Within HSE06, a neutral As vacancy in CsAsH2 (space group No. 8) (periodic cell with 48 atoms) (remark: doubtful: the k-mesh, or the interpolation on it, may be too coarse) is found to have a calculated widest gap in the density of states around E_F of 2.249 eV. Within HSE06, CuSn2(001) (space group No. 62) (11.7 Å thick) (remark: doubtful) is found to have a near-Fermi-level density of states (DOS, window half-width ≈ 0.2 eV) of 0.429 states/eV per atom. Within AM05, an Al-for-Ni substitution in HfCoNiSi3 (space group No. 160) (1/4 substitution) (remark: doubtful: it includes the strain energy of another functional's geometry) is found to have a ΔE_sub of 0.8 eV. Within HISS, a film, in (11-20) orientation, of MgYAu4Zn2 (around 9 angstroms thick, outermost gold swapped out for copper) is found to have a near-Fermi-level density of states (DOS, window half-width ≈ 0.2 eV) of 0.314 states/eV per atom. A neutral Te vacancy (next to 3 Zr) in Hf4ZrS8Te2 (space group P3m1) (45-atom cell, from the pure elements) was studied in PET-OMAD-S (machine-learned potential) (remark: doubtful: it includes the strain energy of another functional's geometry), where its defect formation enthalpy ΔH_f equals 1.7 eV. PdAuAg(100) (space group No. 5) (9.2 Å thick) was studied in PBEsol, where its WF equals 5.1 eV. A Pt-for-Fe substitution in D019 Fe3Ga (Pt doping level: 8.33%) was studied in r²SCAN, where its unit-cell parameter a equals 5.212 angstrom, its c-axis length equals 4.255 angstrom, its ⟨d⟩ from the doped site to its 12 NNs equals 2.626 angstrom and its relative change in mean atomic volume equals 3.017 %. A Co-for-Cu substitution in černýite (Cu2CdSnS4) (1/8 substitution) was studied in r²SCAN (remark: doubtful: the run may have ended in a false, metastable or unconverged electronic or spin state), where its ΔE_sub equals 0.7 eV. Cs3Y3Zn3BiSe8 (space group No. 8) (middle dopant–dopant configuration) was studied in LDA, where its calculated widest gap in the density of states around E_F equals 1.243 eV and its calculated HOMO-LUMO gap equals 0.000 eV. Within rev-vdW-DF2, GeI2 (space group No. 186) is found to have a hole effective mass (harmonic mean over directions) of 1.444 m0. A Cd-for-Li substitution in LiCl (space group No. 216) (1/27 substitution) was studied in HSE06 (remark: doubtful: it includes the strain energy of another functional's geometry), where its ΔE_sub equals 3.7 eV. A film, in (100) orientation, of Tc2P3 (around 10 angstroms thick, outermost phosphorus swapped out for arsenic) was studied in LDA, where its WF equals 5.1 eV. Within evGW0@PBEsol, LiAgCdGeSe3Te (space group No. 1) is found to have a calculated E_g of 1.4 eV. Within optPBE-vdW, a W-for-Cr substitution in CrFeAs (space group No. 189) (1/9 substitution) (remark: not the ground state) is found to have a near-Fermi-level density of states (DOS, window half-width ≈ 0.4 eV) of 1.016 states/eV per atom, a spin polarisation of the electronic states near the Fermi level of 18.90 %, a net magnetic moment of the simulation cell (spin only) of 14.23 Bohr magnetons and a largest on-site spin moment of 2.053 Bohr magnetons. CaMgCu(100) (space group No. 129) (12.7 Å thick) was studied in HSE06, where its near-Fermi-level density of states (DOS, window half-width ≈ 0.2 eV) equals 0.470 states/eV per atom. Within r²SCAN, a Fe-for-Ge substitution in alpha-cristobalite GeO2 (space group No. 92) (1/8 substitution) is found to have a unit-cell parameter a of 4.984 angstrom, a c-axis length of 7.171 angstrom, a ⟨d⟩ from the doped site to its 4 NNs of 1.771 angstrom and a relative change in mean atomic volume of 0.603 %. The (101) surface of L10 VIr (space group P4/mmm) (13.1 Å film) was studied in PBEsol, where its WF equals 4.6 eV. Within HSE06, a neutral O vacancy (site 1 of 2) in SrW2O6 (space group No. 12) (periodic cell with 27 atoms) is found to have a calculated widest gap in the density of states around E_F of 1.437 eV and a calculated HOMO-LUMO gap of 1.437 eV. GaSn2Sb (space group No. 122) was studied in optB88-vdW (remark: doubtful: it includes the strain energy of another functional's geometry), where its heat of formation equals 0.0 eV per atom. Within PBEsol, a neutral Co vacancy (next to 7 Al, 6 Co and 1 Nb) in NbCo6Al5 (space group No. 65) (36-atom supercell, elemental reference states) is found to have a defect formation enthalpy ΔH_f of 1.1 eV. K2HgTe2(010) (space group No. 12) (3.5 Å thick) was studied in LDA, where its IP equals 4.7 eV. Within LDA, Cu5Ge(100) (space group No. 12) (15.3 Å thick) is found to have a calculated E_g of 0.0 eV. Mg2PtPd3 (space group No. 65) was studied in PBEsol, where its near-Fermi-level density of states (DOS, window half-width ≈ 0.2 eV) equals 0.473 states/eV per atom. A neutral Sb vacancy (5-fold site) in Ca2Rh4InSb3 (space group No. 115) (periodic cell with 30 atoms) was studied in PBEsol, where its near-Fermi-level density of states (DOS, window half-width ≈ 0.4 eV) equals 0.579 states/eV per atom. A neutral S vacancy (site 1 of 4) in Cd3S2Te (space group No. 8) (36-atom supercell, elemental reference states) was studied in PBEsol, where its defect formation enthalpy ΔH_f equals 2.8 eV. A Si-for-Ga substitution (site 5 of 5) in Ga5AlN3As3 (space group No. 156) (1/15 substitution) was studied in PBEsol, where its ΔE_sub equals -0.1 eV. Within LDA, YAlCO (space group No. 166) is found to have a calculated min. direct gap of 1.047 eV. Within SG4, Pt2Mg3 (space group C2/m) is found to have a near-Fermi-level density of states (DOS, window half-width ≈ 0.4 eV) of 0.374 states/eV per atom. Within HSEsol, Ru2IrSi3(110) (space group No. 123) (4.2 Å thick) (remark: doubtful: it includes the strain energy of another functional's geometry) is found to have a γ_surf of 1.8 J m⁻². An O-for-N substitution (site 1 of 3) in Hf2Zr4CN5 (space group No. 47) (1/20 substitution) was studied in PBEsol, where its ΔE_sub equals -1.4 eV. Within TASK, a neutral N vacancy (next to 2 B) in Al2B4N3P3 (space group No. 21) (periodic cell with 48 atoms) is found to have a net magnetic moment of the simulation cell (spin only) of 0.919 Bohr magnetons and a largest on-site spin moment of 0.157 Bohr magnetons. Within r²SCAN, perovskite ZnGeO3 (space group No. 62) is found to have a calculated E_g of 2.8 eV.